formula, system, functional, remark, result
a free-standing (100) film of 8 cation layers cut from rock salt (Fm-3m) MgO, "2×2 cell, with 1 × (O replaced by 2 F) on each face per 35 Å² cell", LDA on r2SCAN+rVV10 geometries, not checked against measurements, "specific surface energy (mean of both faces, relative to the crystal and free HF and H2O at 0 K) 0.59 J m-2; energy relative to the bulk rock salt (Fm-3m) phase and free HF and H2O at 0 K 81.1 meV per cation; reaction energy relative to the bare film per O replaced by 2 F, consuming HF and releasing H2O (negative if favorable) -1.315 eV; abs(E_vac(top face) − E_vac(bottom face)) 0.00 eV"
Al(CH3)3 adsorbed on Al-terminated θ-CuAl2(001) precovered with 2.2 dmap per nm², "1.83 nm² cell, dmap: 1-dimethylamino-2-propoxide", rev-vdW-DF2, the surface itself rearranges, "r_max(Al–C), adsorbate-internal bonds 2.00 angstrom"